At the one-shot HSE06 on r2SCAN+rVV10 orbitals and geometries level, an unsupported 3-cation-layer HfO2 (001) slab cleaved from the tetragonal P42/nmc phase (Miller indices referred to a 3.6 × 3.6 × 5.2 Å cell, clean surface, symmetry-constrained) (remark: not checked against measurements) shows a total energy of the corresponding bulk phase relative to the bulk m-phase (P21/c) of 155.5 meV per cation. At the r2SCAN+rVV10 level, a free-standing (001) film of 6 cation layers cut from polar orthorhombic (Pca21) Hf0.5Zr0.5O2 (polar axis c, Hf and Zr in alternate planes, with 1 × (O replaced by 2 F) on each face per 26 Å² cell, faces named by its polarization as cut) (remark: not checked against measurements) shows a total energy of the corresponding bulk phase relative to the bulk m-phase (P21/c) of 39.3 meV per cation. At the one-shot HSE06 on r2SCAN+rVV10 orbitals and geometries level, a free-standing (011) film of 8 cation layers cut from polar orthorhombic (Pca21) ZrO2 (polar axis c, with 4 H2O taken up on each face per 38 Å² cell) (remark: not checked against measurements) shows a total energy of the corresponding bulk phase relative to the bulk m-phase (P21/c) of 62.4 meV per cation.